| crystal | case | theory | remark | atoms-in-molecules (AIM) charge of the reacting Cu atom at the transition state [e] | atoms-in-molecules (AIM) charge of the reacting Ru atom at the transition state [e] | atoms-in-molecules (AIM) charge of the reacting C atom at the transition state [e] |
|---|---|---|---|---|---|---|
| bare Cu(111) | reaction Ru(tmm)(CO)3 → Ru(tmm)(CO)2* + CO* (Ru(tmm)(CO)3 = tricarbonyl(trimethylenemethane)ruthenium) at a full inhibitor layer of pivalic acid (bound by tBuCOOH → C5H9O2* + ½ H2; 3.4 per nm²), less one molecule per cell,, 1.48 nm² cell | r2SCAN+rVV10 | an unconfirmed saddle; the inhibitors move aside, over an unknown barrier | 0.14 | 0.61 | 0.76 |